Calculations on the reaction Cl* + Hf(MeCp)2Me(OMe) → Me* + Hf(MeCp)2Cl(OMe) (Hf(MeCp)2Me(OMe) = methoxo(methyl)bis(methylcyclopentadienyl)hafnium) on chlorinated monoclinic HfO2(-111) slab with a terminal Cl density of 2.3 nm⁻² and a bridging Cl density of 6.9 nm⁻² (1.31 nm² cell) with ωB97M-V//r²SCAN+rVV10 (remark: r2SCAN+rVV10 missed its lab check on barriers; includes the strain of a crowded layer) yield an activation energy from the adsorbed state of 1.63 eV and a transition-state energy relative to the separated reactants of 0.74 eV.

With r²SCAN+rVV10, we obtain for H2 adsorbed on amorphous WO3 with 4.1 OH per nm² (a model of tungsten's native oxide), carrying the product of Mo(PhEt)2 → Mo(PhEt)* + PhEt (1.46 nm² cell) (remark: one patch of a glass that a learned potential made; the precursor's own reaction is doubtful) a difference in cell dipole moment, after minus before adsorption (positive if its positive end points outward) of -0.01 e Å, a ZPVE contribution to the adsorption energy of 0.06 eV and an entropy change on adsorption (harmonic approximation, 250 °C, 1 bar) of -80 J/(mol K).

With r²SCAN+rVV10, we obtain for the reaction Co(iPr-amd)2 → C16H33CoN4* + H* (by C-H scission; Co(iPr-amd)2 = bis(N,N'-diisopropylacetamidinato)cobalt) on clean (111) surface of copper (1.48 nm² cell) (remark: this method missed its lab check on barriers; a lower, reacted state exists; the adsorbed molecule has a nearly broken bond) an activation energy from the adsorbed state of 0.89 eV.

With transition-state theory on HSE06-D3(BJ)//r²SCAN+rVV10, we obtain for the reaction CCTBA → Co2(CO)5(C6H10)* + CO (CCTBA = dicobalt hexacarbonyl tert-butylacetylene) on methylated amorphous SiO2 with 2.8 Si-CH3/nm² and 1.4 OH/nm² (model of SiOCH) (1.45 nm² cell, gas at 10 Pa) (remark: r2SCAN+rVV10 missed its lab check on sticking probabilities; from a constrained structure, not a true saddle; one patch of a glass that a learned potential made; the slab may have a lower form; with estimated vibrations) an Arrhenius activation energy for reaction from the adsorbed state (250 °C) of 1.40 eV, a base-10 logarithm of the unimolecular rate constant from the adsorbed state in s⁻¹ at 250 °C of -2.1 and a log10 γ (γ = reaction probability per collision) at 250 °C of -13.5.

With optB88-vdW//r²SCAN+rVV10, we obtain for the reaction Ru(tmm)(CO)3 → Ru(tmm)(CO)2* + CO* (Ru(tmm)(CO)3 = tricarbonyl(trimethylenemethane)ruthenium) at a full inhibitor layer of 1,2-ethanedithiol (bound by ethanedithiol → C2H5S2* + ½ H2; 3.2 per nm²), less one molecule per cell, on clean (0001) surface of ruthenium (1.57 nm² cell) (remark: not checked against measurements; other bonds change too) a ΔE, separated reactants → adsorbed products of -2.03 eV.

Calculations on the reaction Mo(NtBu)2(NMe2)* + H2 → MoH(NtBu)2* + HNMe2 on Cu2O(100) with 5.6 bridging OH per nm² (a model of copper's native oxide), carrying the product of O-H* + Mo(NtBu)2(NMe2)2 → O-Mo(NtBu)2(NMe2)* + HNMe2 (1.43 nm² cell, gas at 10 Pa) with transition-state theory on rev-vdW-DF2//r²SCAN+rVV10 (remark: not checked against measurements; a higher saddle may lie on the way; an approximate top, which may be no true saddle) yield an Arrhenius activation energy for reaction from the adsorbed state (250 °C) of 0.86 eV, a base-10 logarithm of the unimolecular rate constant from the adsorbed state in s⁻¹ at 250 °C of 2.2, a log10 of the backward rate constant (s⁻¹) at 250 °C of 7.6 and a log10 γ (γ = reaction probability per collision) at 250 °C of -11.0.

Calculations on the reaction N-H* + MoOCl4 → N-MoCl4(OH)* on TiN(111) fully covered by NH groups sitting where the next N atoms would be (0.93 nm² cell) with r²SCAN+rVV10 (remark: not checked against measurements) yield a ΔE, separated reactants → adsorbed products of -1.64 eV.

With r²SCAN+rVV10, we obtain for tetrakis(dimethylamido)hafnium adsorbed on a full inhibitor layer of (3-aminopropyl)triethoxysilane (bound by APTES → SiC7H18NO2* + C2H5O*; 1.3 per nm²) on clean (110) surface of tungsten (1.48 nm² cell) (remark: the reference layer relaxed to a lower form) a min. d(H···H) between adsorbate and inhibitor of 2.20 Å, a precursor Hf height above the top non-hydrogen atom of the undisturbed layer of 2.2 Å and a net charge of the adsorbed molecule by Bader charge analysis of 0.01 e.

Calculations on H2O adsorbed on a full inhibitor layer of 1,2,4-triazole (bound by triazole + NH2* → C2H2N3* + NH3; 3.4 per nm²) on amorphous Si3N4 with 4.3×10¹⁴ cm⁻² NH2 and 4.3×10¹⁴ cm⁻² NH (1.16 nm² cell) with r²SCAN+rVV10 (remark: this method missed its lab check on layers' densities and losses; one patch of a glass that a learned potential made; the slab has a lower form) yield an adsorption energy of the intact molecule, negative when bound of -0.80 eV.

Calculations on the reaction [C4H9S]* + Si(NCO)4 → NCO* + [C4H9S]Si(NCO)3 at a full inhibitor layer of butanethiol (bound by BuSH → C4H9S* + ½ H2; 5.9 per nm²) on bare Mo(110) (1.54 nm² cell) with r²SCAN+rVV10 (remark: not checked against measurements; the top may be a constrained point on the way into the layer) yield a transition-state energy relative to the separated reactants of 1.89 eV.

Calculations on H2 adsorbed on amorphous Al2O3 with 7.2 OH per nm², carrying the product of Ru(chd)(CO)3 → Ru(chd)(CO)2* + CO (1.11 nm² cell) with transition-state theory on ωB97M-V//r²SCAN+rVV10 (remark: not checked against measurements; one patch of a glass that a learned potential made; the slab has a lower form) yield an Arrhenius parameter E_a of molecular desorption at 250 °C of 0.03 eV, a log10 of the rate coefficient for molecular desorption in s⁻¹ at 150 °C of 12.8, a log10 of the rate coefficient for molecular desorption in s⁻¹ at 250 °C of 12.9, a log10 of the rate coefficient for molecular desorption in s⁻¹ at 350 °C of 12.9 and a log10 of the rate coefficient for molecular desorption in s⁻¹ at 450 °C of 12.9.

With optB88-vdW//r²SCAN+rVV10, we obtain for the reaction Ru(cymene)(chd) → Ru(chd)* + cymene* (Ru(cymene)(chd) = (1,3-cyclohexadiene)(p-cymene)ruthenium) on clean (111) surface of platinum (1.07 nm² cell) (remark: not checked against measurements; its electronic state is in doubt) a ΔE, separated reactants → adsorbed products of -2.96 eV.